crystal, system, method, remark, segregation energy from a substitutional site in bulk Si (negative if bound) (most stable site) [eV]
As substituting for Si at the Σ7 (321)[-111] symmetric tilt grain boundary in diamond-cubic Si, "charge 0, one solute atom per 1.66 nm²", HSE06 hybrid DFT, not checked against measurements, -0.50